Simulation summary

[r²SCAN] VSbO5 in C2/c, at 300 K: frequency below which phonons contribute 50% of κ_L = 75 1/cm, frequency below which phonons contribute 90% of κ_L = 229 1/cm
[r2SCAN+rVV10 with HSE06 band edges] NbAu3Te4 in P-43m, No. 215, Ba_Au (remark: further charges may be stable): acceptor ionization energy (0/-) = 1.21 eV, (0/-) CTL below the CBM = 0.36 eV
[r2SCAN with HSE06 band edges] Ti2PtBa4O10 in Cmce, No. 64, La_Ba, Wyckoff site 8f, x = 0, y = 0.03, z = 0.36, optimal growth conditions for forming this defect: energy of defect formation with the Fermi level at the gap centre = 0.79 eV
[r²SCAN] Zn6AuCa12 in Im-3, No. 204: spin polarization of the current = -24 %
[r2SCAN+rVV10 with HSE06 band edges] RuO2(110)–single-layer BiOBr interface (remark: this method failed a lab check: a barrier's change between two contacts, against spectra): electron injection barrier = 0.245 eV
[r2SCAN+rVV10] IrRhBa2 in R3m, No. 160, 193Ir Mössbauer spectroscopy: Ir quadrupole splitting = 3.00 mm/s, principal EFG component V_zz at the Ir site = 19.5 ×10²¹ V/m², asymmetry parameter of the electric field gradient at Ir = 0.00
[r²SCAN] OsCsO3N in Pnma, No. 62: absolute value of eQV_zz/h at the osmium nucleus = 144 MHz, highest Os NQR frequency = 73.8 MHz
[r²SCAN] BaCa(O2)2 in P-1: e⁻ polaron eff. mass = 1.8 m_0
[HSE06 + spin-orbit coupling] YP5 in P21/m, No. 11: intrinsic Seebeck coefficient along the second most conductive axis at 300 K = -592 uV/K
[r²SCAN] VCaOS2 in C2/m, No. 12: net magnetic moment μ = 0.10 μB per atom
[HSE06 + spin-orbit coupling] Ba2BiInO6 in Fm-3m, holes: peak relaxation-time-normalized power factor at 300 K = 34 ×10¹⁰ W/(m K² s), peak relaxation-time-normalized power factor at 600 K = 87 ×10¹⁰ W/(m K² s)
[r²SCAN] TcHg2F6 in P-1, No. 2: principal EFG component V_zz at the Hg site = -30.8 ×10²¹ V/m², asymmetry parameter of the electric field gradient at Hg = 0.44, absolute value of eQV_zz/h at the mercury nucleus = 288 MHz, highest Hg NQR frequency = 149 MHz